trinickel silicide in Pm-3m, Cr diffusion via vacancies, occupying the Ni lattice site, associated with a missing Ni atom by PBEsol on r2SCAN geometries (remark: the same calculation in r2SCAN missed its lab check; an upper bound) => extrinsic diffusion activation energy (fixed vacancy concentration) 1.03 eV